DFT results

Compound & Symmetry & Case & Theory & Remark & Result \\
\hline
titanium disilicide & Cmcm & V_Ti–Ar complex, argon with 10 Si and 2 Ti in its coordination shell & r²SCAN & not checked against measurements; the lowest interstitial has a host atom off its site, which may take a high barrier to reach; the small cell strains the interstitial, raising its energy & binding energy of interstitial Ar to the vacancy (positive if they attract, without zero-point energy) 4.16 eV; binding energy of interstitial Ar to the vacancy (positive if they attract, with zero-point energy) 4.16 eV \\
Ti2N & P42/mnm & Ar trapped at a vacancy of Ti, Ar next to 4 N and 5 Ti & RPBE on rescaled r2SCAN geometries & not checked against measurements & binding energy of interstitial Ar to the vacancy (positive if they attract, without zero-point energy) 3.59 eV; binding energy of interstitial Ar to the vacancy (positive if they attract, with zero-point energy from r2SCAN) 3.60 eV \\